Calculated properties

HISS predicts that near-interface V_Ge in a SiO$_2$/Si$_{0.5}$Ge$_{0.5}$(001) stack (Si$_{0.5}$Ge$_{0.5}$ strained to the Si lattice) (z = 6.2 Å into Si$_{0.5}$Ge$_{0.5}$, with z = 0 at interface 2, site surrounded by 2 Ge and 2 Si nearest neighbours) (remark: one site in one model; a nearby site is lower; a lower state of another sort isn't counted; not converged with the cell's size; the same calculation in HSE06 missed its lab check) has a spacing of the (q/q−1) and (q+1/q) charge transition levels, U_eff = ε(q/q−1) − ε(q+1/q), at q = -2 of 0.83 eV.
HSE06 gives near-interfacial interstitial C in a stack of nitrided SiO$_2$ on the polar faces of 4H-SiC (1.2 Å into the amorphous SiO2 from interface 1, the Si face, (0001), of 4H-SiC against nitrided SiO2, bonded to 1 C + 1 H at charge +2, bonded to 1 C + 1 H + 2 Si at charge -2) (remark: one site in one model; the defect moves or rebonds away from this site; this method missed its lab check) a spacing of the (q/q−1) and (q+1/q) charge transition levels, U_eff = ε(q/q−1) − ε(q+1/q), at q = 0 of 2.28 eV and a spacing of the (q/q−1) and (q+1/q) charge transition levels, U_eff = ε(q/q−1) − ε(q+1/q), at q = -1 of -0.07 eV.
r2SCAN gives hydrogen interstitial near the heterointerface of an amorphous ZrO$_2$ film on amorphous Al$_2$O$_3$ (on the a-ZrO$_2$ side, 1.9 Å from interface 2, bonds: 1 O at charge +1, 2 Zr at charge -1) (remark: one site in one model; the H stays a proton, with its electrons on the stack's own atoms; the same calculation in HSE06 missed its lab check) a spacing of the (q/q−1) and (q+1/q) charge transition levels, U_eff = ε(q/q−1) − ε(q+1/q), at q = 0 of -0.76 eV.
r2SCAN gives oxygen interstitial near the heterointerface of an amorphous Al$_2$O$_3$ film on amorphous InGaZn$_4$O$_7$ (on the a-Al$_2$O$_3$ side, 0.1 Å from interface 1, bonds: 2 O at charge +2, 2 Al and 3 Zn at charge -2) (remark: one site in one model; the defect moves or rebonds away from this site; not converged with the cell's size; its depth differs with its charge; the same calculation in HSE06 missed its lab check) a spacing of the (q/q−1) and (q+1/q) charge transition levels, U_eff = ε(q/q−1) − ε(q+1/q), at q = 0 of 0.13 eV.
HSE06 predicts that an O vacancy near the interface of Al$_2$O$_3$/SiO$_2$ on the (001) surface of Si (0.9 Å into amorphous SiO$_2$ from interface 4, the lower (001) face of Si against SiO$_2$, site bonded to 2 Si) (remark: one site in one model; includes a wider rearrangement of the stack; not converged with the cell's size; this method missed its lab check) has a spacing of the (q/q−1) and (q+1/q) charge transition levels, U_eff = ε(q/q−1) − ε(q+1/q), at q = +1 of -2.21 eV.
TASK predicts that an Al vacancy near the pseudomorphic Al$_{0.25}$Ga$_{0.75}$N/GaN(0001) interface (1.0 Å deep in Al$_{0.25}$Ga$_{0.75}$N, from interface 2 (N-polar (000$\bar{1}$) GaN against Al$_{0.25}$Ga$_{0.75}$N), 4-fold N coordinated) (remark: one site in one model; the same calculation in HSE06 missed its lab check) has a spacing of the (q/q−1) and (q+1/q) charge transition levels, U_eff = ε(q/q−1) − ε(q+1/q), at q = -1 of 0.38 eV and a spacing of the (q/q−1) and (q+1/q) charge transition levels, U_eff = ε(q/q−1) − ε(q+1/q), at q = -2 of 0.42 eV.
HSE06 predicts that interstitial O near the interface of HfO2 on Ge(001) (0.5 Å into the Ge from interface 1, the upper (001) face of Ge against HfO2, bonded to 2 Ge at charge +2, bonded to 1 Ge + 1 Hf at charge -2) (remark: one site in one model; includes a wider rearrangement of the stack; the defect moves or rebonds away from this site; not converged with the cell's size; its depth differs with its charge; this method missed its lab check) has a spacing of the (q/q−1) and (q+1/q) charge transition levels, U_eff = ε(q/q−1) − ε(q+1/q), at q = 0 of 1.73 eV and a spacing of the (q/q−1) and (q+1/q) charge transition levels, U_eff = ε(q/q−1) − ε(q+1/q), at q = -1 of -1.45 eV.
HSE06+D3(BJ) gives an O vacancy near the interface of amorphous Al$_2$O$_3$ on single-layer MoS$_2$ (distance to interface 2 = 6.3 Å, in a-Al$_2$O$_3$, Al coordination number 3) (remark: one site in one model; includes a wider rearrangement of the stack; not converged with the cell's size; an unsure charge correction; a lower structure may be missing; this method missed its lab check) a spacing of the (q/q−1) and (q+1/q) charge transition levels, U_eff = ε(q/q−1) − ε(q+1/q), at q = +1 of -2.67 eV.